Calculated properties

When randomly placed Al vacancies in cubic Al$_2$Lu in Fd$\bar{3}$m (5.9 per 100 lattice sites, or 9% of the Al sites) is calculated with PBEsol, the typical Lu–Lu nearest-neighbor distance is 3.27 Å, the typical nearest-neighbor distance from Lu to Al is 3.14 Å and the typical Al–Al nearest-neighbor distance is 2.69 Å.